First-principles data

[r2SCAN] Ti5Ta2Co2Zn in P4/mbm: magnitude of the Co quadrupole coupling constant = 91.8 MHz, Co NQR frequency ν_NQR (highest line) = 19.6 MHz, V_zz at the Zn nucleus = -1.42 ×10²¹ V/m², (V_xx − V_yy)/V_zz at the Zn site = 0.00, magnitude of the Zn quadrupole coupling constant = 4.19 MHz, Zn NQR frequency ν_NQR (highest line) = 1.26 MHz